DFT results

Q: What does PET-OMat-S (machine-learned potential) give for CuAgHgSnSe2Te2 (C2) (+0.8% biaxial strain in the (010) plane)?
A: The V/N is 30 Å3/atom.

Q: What does DFT-r2SCAN give for tetragonal LaAgAlSi₂ (I4mm)?
A: The density of states within about 0.2 eV of the Fermi energy is 0.235 states/eV per atom, the direction-averaged Drude plasma frequency is 5.126 eV, the ab-plane unscreened plasma frequency is 5.935 eV, the unscreened plasma frequency along c is 2.894 eV, the direction-averaged resistivity scaling figure of merit (ρ_0λ) is 18.52 10⁻¹⁶ Ω m² and the ρλ figure of merit for basal-plane transport is 14.24 10⁻¹⁶ Ω m².

Task: estimate the PET-OMat-S+D3(BJ) (machine-learned potential) result for tetragonal LiCd₂GaTe₄ (I4̄2m) (at 1.5 GPa).
Answer: V/N 31 Å3/atom

Q: What does DFT-r2SCAN give for monoclinic SnSi₆C (Cm)?
A: The heat of formation is 0.2 eV atom⁻¹.

Q: What does DFT-HSE06 give for YZrZnCd (I4/mmm)?
A: The density of states within about 0.4 eV of the Fermi energy is 0.592 states/eV per atom, the VRH shear modulus G is 35.45 GPa, the E_VRH is 92.54 GPa, the highest Γ-point phonon frequency of the simulation cell is 188.4 cm⁻¹, the energy of mixing ΔE_mix (reference states: YZrZn₂ and YZrCd₂, both in space group P4/mmm) is 25.23 meV atom⁻¹ and the Poisson's ratio (Voigt–Reuss–Hill average) is 0.305.

Q: What does DFT-PBEsol give for tetragonal SrSnSSe (P4/mmm)?
A: The min. optical phonon freq. at Γ (imag. as negative) is -104.3 cm⁻¹.

Task: estimate the SevenNet-l3i5 (machine-learned potential) result for cubic MnF₃ (Pm3̄m).
Answer: min. optical phonon freq. at Γ (imag. as negative) 151.6 cm⁻¹

Task: estimate the HSE12 result for tetragonal ordered AgGa₀.₅Al₀.₅O₂ (I4̄).
Answer: V/N 13 Å3/atom

Task: estimate the BLYP result for monoclinic PbTiAlSnO₆ (Pm).
Answer: density of states within about 0.4 eV of the Fermi energy 0.230 states/eV per atom

Q: What does AM05 give for RbMgInCl6 (P312)?
A: The calculated E_g^dir is 3.863 eV.

Q: What does r2SCAN+rVV10 give for trigonal Sn₂ZrS₄Te₂ (P3m1)?
A: The elastic tensor component C33 is 30.41 GPa, the elastic tensor component C44 is 8.02 GPa and the Poisson's ratio (Voigt–Reuss–Hill average) is 0.269.

Task: estimate the DFT-PBEsol result for tetragonal Y₂IrCuC (P4/mmm).
Answer: min. optical phonon freq. at Γ (imag. as negative) 17.36 cm⁻¹

Q: What does DFT-r2SCAN give for tetragonal SnGe₄C (I4̄m2) (at 3 GPa)?
A: The density of states within about 0.2 eV of the Fermi energy is 0.159 states/eV per atom.

Q: What does LAK give for tetragonal BaAu₂P₄ (I4/mmm) (remark: doubtful: it includes the strain energy of another functional's geometry)?
A: The heat of formation is -0.4 eV atom⁻¹.

Task: estimate the DFT-PBEsol result for cubic MoNiAl₂ (Fm3̄m).
Answer: heat of formation -0.2 eV atom⁻¹

Task: estimate the DFT-r2SCAN result for tetragonal Hf₃VCN₃ (I4mm) (remark: not the ground state).
Answer: net spin moment 0.3 μB per atom

Q: What does DFT-r2SCAN give for hexagonal Li₁₀N₃Br (P6̄m2) (-1% biaxial strain in the (0001) plane)?
A: The V/N is 13 Å3/atom.

Task: estimate the DFT-HSE06 result for orthorhombic ordered In₀.₆Ga₀.₂Al₀.₂As (Imm2) (on the lattice of In3GaAlP5).
Answer: calculated E_gap 1.5 eV

Task: estimate the DFT-r2SCAN result for Sc3BiSe4Te2 (Cm) (remark: doubtful: it includes the strain energy of another functional's geometry).
Answer: heat of formation -1.4 eV atom⁻¹

Q: What does MS2 give for trigonal SrMgZn₂Al₂ (P3̄m1)?
A: The density of states within about 0.2 eV of the Fermi energy is 0.399 states/eV per atom.

Task: estimate the MACE-MPA-0 (machine-learned potential) result for Ca2Cu2PAs (P-6m2).
Answer: VRH shear modulus G 41.70 GPa, E_VRH 104.1 GPa, elastic tensor component C11 152.5 GPa, elastic tensor component C12 49.43 GPa, elastic tensor component C13 38.80 GPa and elastic tensor component C33 86.53 GPa

Q: What does DFT-HSE06 give for TaSi7C2Ge6 (Imm2)?
A: The heat of formation is 0.5 eV atom⁻¹.

Task: estimate the DFT-HSE06 result for Ag2SiSe3 (P21/c) (-1.2% uniaxial strain along [010]) (remark: without LO-TO splitting).
Answer: highest optical phonon frequency at Γ 471 cm⁻¹

Q: What does DFT-PBEsol give for trigonal ordered Cd₀.₅Mg₀.₅S₀.₂₅Te₀.₇₅ (P3m1)?
A: The elastic tensor component C13 is 29.30 GPa, the elastic tensor component C33 is 66.19 GPa, the elastic tensor component C44 is 11.00 GPa, the Poisson's ratio (Voigt–Reuss–Hill average) is 0.356, the longitudinal wave speed c_L in a polycrystal is 3.566 km/s and the S-wave velocity of the polycrystalline material is 1.684 km/s.